DFT results

formula & space group & method & DOS at E$_F$ [states/eV per atom] \\
\hline
Re2S3Se & P3m1 & DFT-PBE & 0.857 \\